Q: What does DD-RSH-CAM with spin-orbit coupling give for Sc₂SrTe₄ (space group Pnma)?
A: The computed band gap Eg is 1.06 eV.

Task: estimate the r2SCAN+rVV10 result for the orthorhombic perovskite LaCrO₃(001)/orthorhombic perovskite NaMgF₃(001) interface.
Answer: work per unit area to separate the interface into two free surfaces 2.26 J m⁻², shortest film–substrate distance 2.00 angstrom and interfacial dipole energy 0.265 eV